Calculated properties

r2SCAN run on copper at a Σ7 (321)[-111] symmetrical tilt grain boundary in face-centered cubic aluminum, substituting for Al, 0.84 solute atoms per nm² finished: shortest Cu-Al contact = 2.49 angstrom, solute-induced expansion normal to the boundary (relative to the clean boundary) = -0.06 angstrom
a collision-limit estimate on PBE0-D3(BJ) run on gas-phase reaction Pd(PF3)4 → Pd(PF3)3 + PF3 (remark: not checked against measurements; at the collision or kT/h limit) finished: maximum possible log10 k∞ at 300 °C, k∞ in s⁻¹ = 13.1
r²SCAN+rVV10 run on Rh ad-cluster of 2 atoms on W(110), lowest flat-lying form finished: closest Rh···Rh contact within the cluster = 2.86 angstrom, distance to the nearest surface W atom = 2.42 angstrom, q_B(cluster) = -1.27 e, Hirshfeld-partitioned net spin moment on the supported cluster = 0.0 Bohr magnetons, cluster–substrate binding energy excluding the relaxation of the detached cluster (positive = bound) = 11.07 eV
ωB97M-V//ωB97X-D3(BJ) run on the gas-phase dissociative electron attachment e⁻ + Ni(C2H4) → Ni⁻ + C2H4 (remark: not checked against measurements; unsure, as CCSD(T) disagrees) finished: 0 K thermochemical threshold energy = 0.00 eV
r2SCAN run on Au diffusion in fcc Cu (bulk) (remark: this method missed its lab check) finished: activation enthalpy of diffusion, including any defect formation enthalpy = 1.80 eV
HSE06 run on baddeleyite-type HfO2, Fe interstitial (Fe_{i}), with the pure elements as reservoirs (remark: a lower state may be missing; a hybrid suits this metal reservoir poorly; not checked against measurements) finished: E_form (E_F at midgap) = 1.73 eV, favored charge state for the Fermi level at the gap center = 2 e, formation energy at the VBM for charge state +4 = -5.81 eV, formation energy at the VBM for charge state +3 = -5.68 eV, formation energy at the VBM for charge state +2 = -3.96 eV, formation energy at the VBM for charge state +1 = -0.50 eV
rev-vdW-DF2 run on SiCl(a) → Cl(a) + Si(a) on the Mo3Si(110) surface terminated by Si (remark: this method missed its lab check) finished: reaction barrier measured from the adsorbed reactant = 0.24 eV
r²SCAN-D4//ωB97X-D3(BJ) run on the gas-phase ion-pair formation e⁻ + FeBr2(CO) → FeBr(CO)⁺ + Br⁻ + e⁻ (remark: not checked against measurements) finished: 0 K thermochemical threshold energy = 8.00 eV
TASK run on interstitial oxygen near the interface between amorphous SiO2 and the underlying amorphous InGaZnO4, 1.1 Å into the amorphous InGaZnO4 from interface 2, bonded to 3 In at charge +2, bonded to 1 Ga + 2 Zn at charge -2 (remark: one site in one model; the glass itself may hold the carrier; the defect moves or rebonds away from this site; not converged with the cell's size; the same calculation in HSE06 missed its lab check) finished: defect level (+2/+1) above E_V of a-InGaZnO4 = 0.05 eV, defect level (0/-2) above E_V of a-InGaZnO4 = 0.81 eV
optB88-vdW//rev-vdW-DF2 run on Nb5P3 (#62) (remark: not checked against measurements) finished: enthalpy of formation (from solid Nb and black phosphorus) = -0.87 eV per atom
scalar-relativistic ωB97M-V run on pair of neutral Si atoms in vacuum, lowest electronic state found, relative to the separate atoms (remark: not checked against measurements) finished: energy relative to the separated atoms at R = 0.125 Å = 10030.1 eV, energy relative to the separated atoms at R = 0.15 Å = 7378.9 eV, energy relative to the separated atoms at R = 0.2 Å = 4321.1 eV, energy relative to the separated atoms at R = 0.25 Å = 2715.5 eV, energy relative to the separated atoms at R = 0.3 Å = 1814.7 eV, energy relative to the separated atoms at R = 0.35 Å = 1283.7 eV
scalar-relativistic Hartree-Fock run on pair of neutral S and As atoms in vacuum, lowest electronic state found, relative to the separate atoms (remark: not checked against measurements) finished: energy relative to the separated atoms at R = 0.5 Å = 1059.4 eV, energy relative to the separated atoms at R = 0.6 Å = 584.9 eV, energy relative to the separated atoms at R = 0.7 Å = 338.5 eV, energy relative to the separated atoms at R = 0.8 Å = 210.1 eV, energy relative to the separated atoms at R = 0.9 Å = 137.0 eV, energy relative to the separated atoms at R = 1 Å = 91.36 eV